Computed values

crystal  space group  method  result  measured
Ir2PtSn3  P63/mcm  DFT (r2SCAN)  density 13.13 g/cm³; energy above competing phases -2 meV/atom; cohesive energy 5.34 eV/atom; states at Fermi level 0.38 per eV per atom  -
FeAlSi  I4mm  DFT (r2SCAN)  density 5.08 g/cm³; energy above competing phases 38 meV/atom; cohesive energy 4.55 eV/atom; states at Fermi level 0.18 per eV per atom  -
AlLiMgS4Zn  Pc  DFT (r2SCAN)  density 2.56 g/cm³; energy above competing phases 9 meV/atom; cohesive energy 3.91 eV/atom  -
cubic spinel zinc germanate  Fd-3m  DFT (r2SCAN)  density 6.15 g/cm³; energy above competing phases 44 meV/atom; cohesive energy 4.31 eV/atom  Zn2GeO4 (R-3): density = 4.823 g/cm³